Calculated properties

* Nb<sub>6</sub>VW (Amm2, No. 38): r²SCAN size of the spin moment per vanadium atom with spin-orbit interaction included 1.60 Bohr magnetons
* Ti3Ru4Sn (Pmmm): r²SCAN resistivity × MFP, worst axis 86.1 ×10⁻¹⁶ Ω m²
* La<sub>2</sub>NiAl<sub>10</sub> (I4/mmm, No. 139): r²SCAN ε″ (interband, 3 eV) 21, ε″ (interband, 5 eV) 6.7
* Y<sub>8</sub>PtGa<sub>2</sub> (C2/m, No. 12): r²SCAN net magnetic moment μ 0.00 μ_B/atom
* cubic Rb<sub>2</sub>KCrF<sub>6</sub>: r²SCAN+U mean atoms-in-molecules (AIM) basin volume for Rb 26.4 Å^3, mean atoms-in-molecules (AIM) basin volume for K 17.2 Å^3, mean atoms-in-molecules (AIM) basin volume for Cr 7.4 Å^3, mean atoms-in-molecules (AIM) basin volume for F 15.6 Å^3
* InCrUO6 (P-31c): r²SCAN+U electron effective mass along c 35 mₑ
* ScZr4N (C2/c): r²SCAN reflectivity for light of wavelength 450 nm 51 %, reflectivity for light of wavelength 550 nm 54 %, reflectivity for light of wavelength 633 nm 55 %, reflectivity for light of wavelength 650 nm 55 %
* ordered Cu<sub>2</sub>Br<sub>0.5</sub>Cl<sub>2.5</sub> (Pmmn, No. 59): r²SCAN + spin-orbit coupling Br orbital moment for magnetization along the a axis 0.004 Bohr magnetons, Br orbital moment for magnetization along the c axis 0.005 Bohr magnetons
* La<sub>2</sub>Ir<sub>4</sub>GaGe<sub>3</sub> (P-4m2, No. 115): r²SCAN number of electrons in occupied 5d states per La atom 2.1, DOS-weighted average of E − E<sub>F</sub> over occupied La 5d states -2.94 eV, number of electrons in occupied 4f states per La atom 0.2, DOS-weighted average of E − E<sub>F</sub> over occupied La 4f states -2.01 eV, number of electrons in occupied 5d states per Ir atom 8.1, DOS-weighted average of E − E<sub>F</sub> over occupied Ir 5d states -2.93 eV
* BaLaSe<sub>2</sub> (P6<sub>3</sub>/mmc, No. 194): r²SCAN+rVV10 position of the reflectivity dip 580 nm, reflectance at the local minimum of the reflection spectrum 10 %
* Pt<sub>2</sub>NiGe (I4/mcm, No. 140): r²SCAN unscreened Drude plasma energy 1.65 eV, smallest principal value of unscreened ħω_p 1.35 eV, position of the lowest plasmon resonance 15.99 eV, solar absorptance of an opaque sample 39 %, visible light transmittance of a 10 nm film 11 %, hyperbolic bandwidth 0.00 eV
* Y<sub>3</sub>Ni<sub>7</sub>Si<sub>4</sub> (C2/m, No. 12): r²SCAN atomic volume 14.6 Å³ per atom